Simulation summary

Task: estimate the HSE06 result for the magnesium-hydrogen pair (Mg_Al–H_i) in w-AlN (charge +1, spin 1/2, about Cs symmetry, nucleus: N with 3 Al at 1.85 to 1.88 Å and 1 Mg at 1.98 Å, 3.29 Å from the atom with the most spin, mean of 2 alike).
Answer: ¹⁴N HFC principal value Aii (lowest in magnitude) -0.69 MHz, ¹⁴N principal hyperfine coupling constant (middle by magnitude) -0.70 MHz, largest-magnitude principal value of the ¹⁴N hyperfine tensor 8.95 MHz and core contribution to A_iso(¹⁴N) -3.15 MHz